Crystal	Space group	Case	Method	Result
body-centered cubic Li	-	(001) biaxial strain, ε∥ = +1.6%, ε⊥ = 0	rev-vdW-DF2	in-plane ρλ product 9.660 10⁻¹⁶ Ω m²; (ρλ)_c 9.690 10⁻¹⁶ Ω m²; E_strained − E_unstrained 0.827 meV/atom; mean in-plane stress σ∥ (positive = tensile) 0.395 GPa
alpha-Ti	P6_3/mmc, #194	6 GPa	GGA-PBEsol	in-plane ρλ product 12.09 10⁻¹⁶ Ω m²; (ρλ)_c 9.308 10⁻¹⁶ Ω m²